Task: estimate the r2SCAN result for tetragonal NaZn2GaO4 (space group I-42m).
Answer: hole mass (harmonic mean over directions) 0.799 m_e

Q: What does GLLB-SC give for Tl2ZnSnS4 (space group C2)?
A: The hole mass (harmonic mean over directions) is 0.796 m_e.